With PBE, we obtain for tetragonal Y₂PtZn (P4/mmm) (under biaxial strain of -0.5% in the (001) plane) a frequency of the lowest Γ-point optical mode (negative values denote imaginary frequencies) of 82.99 1/cm. With r2SCAN+D3(BJ), we obtain for sulvanite-type Cu₃TaSe₄ (+1.6% uniaxial deformation along [111]) a frequency of the lowest Γ-point optical mode (negative values denote imaginary frequencies) of 74.10 1/cm, a mean clamped-ion dielectric constant of 6.772, an orientationally averaged refractive index in the long-wavelength limit of 2.602 and a birefringence Δn (ne − no) of 0.016. With r2SCAN, we obtain for hexagonal CaMgGeSe₃ (P-6) a frequency of the lowest Γ-point optical mode (negative values denote imaginary frequencies) of -147.4 1/cm. Calculations on Ni3Si (Pm-3m) with PBE yield a frequency of the lowest Γ-point optical mode (negative values denote imaginary frequencies) of 195.9 1/cm.